Calculated properties

formula	symmetry	system	method	calculated E_gap [eV]
Y3Ru(010) surface	Pnma	9.1 Å film	HSE06	0.0